r2SCAN gives Sc3Co2Ge3 (space group Cmcm) (+2% biaxial strain in the (001) plane) a longest distance from Ge to its first shell of neighbours of 2.437 Å and a strain normal to the (001) plane of -1.524 %.
PBE predicts that the tantalum iridium oxide Ta₃IrO₈ (space group P2/m) has a volume of 11.9 Å³ per atom.